crystal; symmetry; functional; elastic shear modulus [GPa]; E [GPa]; measured
L12 HfPt₃; -; r2SCAN; 119; 309; -
perovskite KMgF₃; -; r2SCAN+rVV10; 54; 132; shear modulus = 48.86 GPa (perovskite, single crystal, 298 K, Hill average of single-crystal constants, ultrasonic pulse)
scandium selenide (Sc₅Se₇); C2/m; r2SCAN+rVV10; 41; 104; -
CdInON; Pca2₁; r2SCAN; 34; 92; -
Ca-Pd-Au compound Ca₂Pd₃Au; R3̄m; r2SCAN; 41; 109; -
yttrium manganese scandium oxide (Y₈MnSc₂₃O₄₈); P1; r2SCAN; 78; 202; -
Cu3Se2S; Imm2; r2SCAN+rVV10; 13; 36; -
ErFe3Ge2; P63/mmc; r2SCAN; 58; 149; -
scandium magnesium titanium boride (Sc₈MgTi₉B₃₆); R3̄m; r2SCAN; 232; 516; -
Ag4Ga; I4/m; r2SCAN+rVV10; 21; 60; -
titanium vanadium silicide (TiV₂Si₆); C222; r2SCAN; 151; 353; -
strontium calcium sulfide (Sr₃CaS₄); Cmmm; r2SCAN; 37; 90; -
Cu₂SiSeS₂; Imm2; r2SCAN; 36; 94; -
silver magnesium aluminum selenide (AgMg₂AlSe₄); I4̄2m; r2SCAN+rVV10; 17; 47; -
Co₁₆GeO₃(CO₃)₁₅; R32; r2SCAN+U; 59; 154; -
ScSi3; Cmcm; r2SCAN; 74; 176; -
MgCdGe₂As₄; I4̄; r2SCAN; 30; 78; -
LuFe6Sn6; P6/mmm; PBEsol; 70; 177; -
3R-AgScO₂; -; r2SCAN; 40; 109; -
Fe-Zn compound Fe₅Zn₃; Cmmm; r2SCAN; 60; 157; -
Ba₂Sb₂S₅; Pca2₁; r2SCAN+rVV10; 15; 39; -
strontium silver phosphide (SrAgP); P6₃/mmc; r2SCAN; 39; 98; -
wurtzite CdS; P63mc; r2SCAN+rVV10; 16; 44; shear modulus = 15 GPa (hexagonal, 293 K, polycrystal average from single-crystal data), Young's modulus = 45 GPa
cadmium gallium tin antimonide (CdGaSnSb₃); Imm2; r2SCAN+rVV10; 22; 57; -
Ca-Pt-Zn compound Ca₂Pt₂Zn; Immm; r2SCAN; 37; 98; -
scandium telluride (ScTe); Fm3̄m; r2SCAN; 33; 84; -
Mn₂TeO₆; P4₂/mnm; r2SCAN+rVV10; 76; 201; -
BiMg₄Al₃Cr₄S₁₆; P2/m; r2SCAN; 35; 91; -
calcite-type NaNO₃; -; r2SCAN; 16; 41; shear modulus = 12 GPa (nitratine, single crystal, 298 K, isotropic average)
Ni-Al compound Ni₅Al₆; P3̄m1; r2SCAN; 80; 205; -
two-layer pseudowollastonite (CaSiO₃); C2/c; r2SCAN+rVV10; 53; 133; -
spinel Y₂MgTe₄; -; r2SCAN; 15; 41; -